{"formula": "Si-C bond-breaking step in wet etching of low-k OSG (modeled by the Si(OH)3-CH3 cluster) by aqueous F⁻", "case": "associative attack at 1 molar etchant, with 6 more water molecules included explicitly", "xc": "ωB97M-V/C-PCM//B3LYP-D4", "remark": "this method missed its lab check; the change with temperature is unreliable", "log10 of the Eyring rate constant per bond (s⁻¹) at 80 °C and 1 M etchant": -10.8}
{"formula": "reaction Rh(MeCp)(chd)* → Rh(cyclo[C(CH2)CHCHCHCH])(chd)* + H* on Rh(211) precovered with 7.9 NH per nm²", "case": "1.78 nm² cell, chd: 1,3-cyclohexadiene", "xc": "harmonic transition-state theory on optB88-vdW//rev-vdW-DF2", "remark": "the same calculation in rev-vdW-DF2 missed its lab check on clean surfaces' barriers; may be too fast, as any rise to the separated fragments isn't counted", "log10(k_f/s⁻¹) at 200 °C": -4.3, "log10(k_f/s⁻¹) at 300 °C": -1.5, "log10(k_f/s⁻¹) at 400 °C": 0.5, "log10 of the reactive sticking probability at 300 °C, assuming no blocking by the layer": -8.9}
{"formula": "dinickel silicide", "sg": "Pnma", "case": "Sb diffusing by the vacancy mechanism, starting pair Sb_Ni–V_Ni, lowest pair with Sb at Si's site, cell axes with b < a < c", "xc": "RPBE on r2SCAN geometries", "remark": "not checked against measurements; an upper bound; activation energies built on it missed their lab check", "migration barrier E_m (∥ [010]) [eV]": 1.32, "upper limit of the migration energy within the (001) plane [eV]": 1.41, "upper bound on the 3D migration barrier [eV]": 1.43, "E_saddle,max (solute hops) − E_min (solute–vacancy pair) [eV]": 0.96}
{"formula": "amorphous In-Ga-Zn oxide (In:Ga:Zn = 3:1:1)", "case": "O atom (bonded to 1 In and 2 Ga; 1.78 Å from the defect) at interstitial H (charge -1; as a hydroxyl; nearest metals Ga at 2.6 Å, Ga at 2.7 Å, In at 2.7 Å, In at 2.8 Å and In at 3.2 Å)", "xc": "LAK on r2SCAN geometries", "remark": "such values missed their lab check; a learned potential made the glass; metals trap two of the electrons, and in HSE06 such forms are almost never as stable as charge +1; the sign means little, as η is near 1", "¹⁷O quadrupolar coupling constant C_Q [MHz]": -3.50}
{"formula": "reaction Al(iPr-amd)Cl* → AlCl* + iPr-amd* on Al-terminated Ni2Al3(10-11)", "case": "iPr-amd: N,N'-diisopropylacetamidinate", "xc": "rev-vdW-DF2", "length of the breaking Al-N bond in the transition state [Å]": 2.66, "modulus of the imaginary harmonic frequency of the transition structure on a rigid slab [cm^-1]": 116, "transition-state net Bader charge of the adsorbate [e]": -1.51, "ZPE correction to the forward barrier [eV]": 0.02}
{"formula": "Sc-doped InAs (F-43m, 5.6×10²⁰ cm⁻³, 3.12% of In sites substituted)", "case": "ordered neutral dopants, r2SCAN+rVV10 lattice parameters of the pristine host, spin-orbit coupling neglected", "xc": "TASK on r2SCAN geometries", "remark": "not checked against measurements", "zone-folding-corrected conduction-band group velocity relative to the undoped band's, at the Fermi level that one electron per dopant would give": 0.89, "spectral weight of the unfolded conduction band at the level corresponding to one electron per dopant [%]": 86, "fraction of conduction-band weight on scandium at the level one electron per dopant would fill to [%]": 5.1, "fraction of the conduction band on the replaced host atom prior to doping, at the filling level for one electron per dopant [%]": 1.8}
{"formula": "SnF4 (001) surface", "case": "reaction Sn* + PEt3(g) → Sn(PEt3)* at a top Sn atom (originally bonded to 6 F), A = 1.65 nm² per surface cell", "xc": "rev-vdW-DF2//r2SCAN+rVV10", "remark": "not checked against measurements; a state may be metastable", "ΔE_uptake of the ligand [eV]": -2.77}
{"formula": "wurtzite aluminium nitride", "case": "point defect K_Al, charge +1, spin 3/2, about C3v symmetry, nucleus: N with 3 Al at 1.89 to 1.91 Å and 1 K at 2.33 Å, with the most spin, mean of 3 alike", "xc": "DD-PBE0 on HSE06 geometries", "remark": "a state with opposed spins is lower; the ground state is unsure", "¹⁴N Fermi contact hyperfine constant [MHz]": 7.54, "¹⁴N dipolar HFCC A_dip (A∥ = A_iso + 2A_dip) [MHz]": 12.7, "¹⁴N quadrupole coupling constant e²qQ/h [MHz]": 5.32, "Voronoi atomic spin population ρ [electrons]": 0.802}
{"formula": "acid ionization [SnCl2(H2O)](aq) ⇌ H⁺(aq) + [SnCl2(OH)]⁻(aq)", "xc": "LC-ωPBE-D3(BJ)/SMD//B3LYP-D4 with no outer waters and a literature proton hydration energy", "remark": "the same calculation in ωB97M-V/SMD missed its lab check; the method's mean absolute error on like measurements is 4.1 log units", "pKa (25 °C)": 4.9}
{"formula": "ZnInGaO4", "sg": "R3m", "case": "Ag on Ga's site, ordered model, neutral", "xc": "r2SCAN + T-matrix", "remark": "not checked against measurements; the real, disordered material conducts heat much less well", "lowest phonon scattering resonance frequency (sharp or broad) from phase-shift analysis [THz]": 2.3}
{"formula": "anatase TiO2(001) hydroxylated to 4.7 terminal OH groups/nm²", "case": "F atom (bonded to Mo, and to Ti of the surface; F-Mo 2.06 Å, F-surface Ti 2.03 Å) of intact adsorbed MoF6, surface coverage 0.78 nm⁻²", "xc": "r2SCAN on r2SCAN+rVV10 geometries", "remark": "the real surface's full reconstruction is left out; at best metastable, as a reacted form is lower", "net Bader charge of the fluorine atom in the ground state [e]": -0.67, "final-state Bader charge of F, including the core-hole charge [e]": 0.00, "Bader electron gain ΔN of the adsorbate in response to core ionization (overestimates the transferred charge)": 0.22}
{"formula": "protolytic elimination of HCl from SnCl4 + HBr to form SnBrCl3 in the gas phase", "xc": "PBE0-D3(BJ)//ωB97X-D3(BJ)", "molar reaction enthalpy Δ_rH at T = 298 K [kJ mol⁻¹]": -15.6}
{"formula": "interfacial diffusion of C at the Ir(111)/TaN(0001) coincidence interface with N-terminated WC-type TaN", "case": "periodic interface cell with 16:13 surface cells, 13.9° between the lattices, TaN strain 2.7% × 2.7%", "xc": "RPBE", "remark": "the same calculation in r2SCAN missed its lab check; an idealized interface", "E_m of interstitial C along [-101] [eV]": 1.08, "E_m of interstitial C along [1-21] [eV]": 1.08}
{"formula": "Si–Ge scission in SiGe by F⁻(aq) with NH4⁺(aq) (cluster model: Si(GeH3)3-GeH3)", "case": "associative mechanism, 3 additional explicit waters, preformed etchant complex at 1 mol/L", "xc": "ωB97M-V/SMD//B3LYP-D4", "remark": "this method missed its lab check", "ΔG of the product complex vs. separated reactants (25 °C) [kJ mol⁻¹]": 9.1}
{"formula": "clean (110) surface of In0.5Ga0.5As", "case": "surface Ga atom (bonded to 3 As, and to C of the adsorbate; 0.7 Å below the adsorbate-free surface's top heavy atom) beside intact adsorbed CO, surface coverage 0.69 nm⁻²", "xc": "r2SCAN+rVV10", "remark": "the alloy is an ordered stand-in", "d_min(Ga–As) [Å]": 2.44, "longest Ga–As bond length [Å]": 2.47, "Ga–C bond length to the adsorbate [Å]": 2.19}
{"formula": "dissociation of adsorbed SiCl3CH2CHCH2 into adsorbed SiCl2CH2CHCH2 and Cl on the Co/Si-terminated CoSi2(110) surface", "xc": "RPBE//rev-vdW-DF2", "intrinsic activation energy of the surface step, from the adsorbed reactant [eV]": 0.71, "TS energy vs. gas-phase reactant [eV]": 0.69}
{"formula": "the intermediate in the aqueous cleavage of the W-O bond of WO2(OH)-OWO2OH (a cluster model of WO3) by H3PO4", "case": "3 further explicit waters, etchant at 1 mol/L, a path on which the metal first binds the new group; at this point: with the bond whole and a new group other than water on the metal", "xc": "ωB97M-V/SMD//B3LYP-D4", "W-O Wiberg bond order (bond to the leaving group)": 0.92, "partial charge on the central W from IAO population analysis [e]": 2.05, "IAO charge on the leaving O [e]": -0.78}
{"formula": "LiF (100) surface", "case": "reaction Li* + THF(g) → Li(THF)* at a top Li atom (originally bonded to 5 F), A = 1.18 nm² per surface cell", "xc": "HSE06-D3(BJ)//r2SCAN+rVV10", "remark": "not checked against measurements", "ΔE_uptake of the ligand [eV]": -0.66}
{"formula": "InAs", "sg": "F-43m", "case": "under a constant hydrostatic pressure of 8 GPa, in tension along [100], other stresses relaxed, stress and strain counted from the hydrostatic state", "xc": "RPBE", "remark": "not checked against measurements; in r2SCAN an instability sets in before the peak", "tensile σ_ideal (first true-stress peak) [GPa]": 14.0, "engineering strain corresponding to the ideal tensile strength [%]": 27.5}
{"formula": "Ge(100)-(2×1):H with one H per dimer atom", "case": "etch step (*Ge)2(*GeH)GeF + HF(g) + NH3(g) → (*Ge)2GeF2 + *GeH2 + NH3(g) (HF breaking the Ge-Ge dimer bond, with NH3 as the proton's relay), 1.28 nm² slab model", "xc": "RPBE//r2SCAN+rVV10", "remark": "r2SCAN+rVV10 missed its lab check on barriers", "intrinsic activation barrier (referenced to the adsorbed reactants) [eV]": 0.85, "maximum energy increase from any state to any later state along the reaction path, counting desorption [eV]": 0.85}
{"formula": "SiH3Cl adsorbed on Co/Si-terminated CoSi(100) precovered with 2.6 acac per nm²", "case": "1.56 nm² cell, acac: acetylacetonate", "xc": "r2SCAN+rVV10//rev-vdW-DF2", "remark": "the same calculation in rev-vdW-DF2 missed its lab check on clean surfaces; the slab's lower magnetic state isn't used", "E_ad (negative = bound) [eV]": -0.70}
{"formula": "protolytic elimination of H2 from SiHCl3 + CH3C(O)OH to form SiCl3OC(CH3)(O) in the gas phase", "xc": "ωB97X-D3(BJ)", "singlet TS entropy relative to isolated reactants (T = 298 K, p = 1 bar) [J/(mol K)]": -172.0, "ΔZPVE from the separated reactants to the singlet TS [kJ mol⁻¹]": -5.5}
{"formula": "wurtzite gallium(III) nitride", "case": "Mn_Ga-Sn_Ga pair, N↑ − N↓ equivalent to 4 μB at q = +1 and 5 μB at q = 0", "xc": "r²SCAN", "remark": "such energies were too low in their lab check", "photon energy of vertical emission on electron capture at charge +1, if radiative [eV]": 0.69, "vertical photoionization energy for electron emission from charge state 0 [eV]": 1.89, "E_em for hole capture at q = 0 (vertical, if radiative) [eV]": 0.47, "vertical absorption energy for exciting a valence band electron to the defect at charge +1 [eV]": 1.67}
{"formula": "La at the Cu(111)/β-Si3N4(0001) coincidence interface", "case": "one solute atom per 0.50 nm², with Si3N4 strained -0.3% and -0.3% to fit a 9:1 surface-cell match at 0° rotation", "xc": "r²SCAN", "remark": "this method missed its lab check; an idealized interface, with no sites tried inside the Si3N4; the conductor would break within itself first; the fracture surfaces are metastable; includes a transfer of charge that parted faces wouldn't have", "change in Griffith work of interfacial separation per solute atom (Rice-Wang, negative if embrittling), solute on the Si3N4 fracture surface [eV]": -2.45, "solute effect on work of separation, ΔW_sep per unit area, solute on the Si3N4 cleavage surface [J m-2]": -0.79}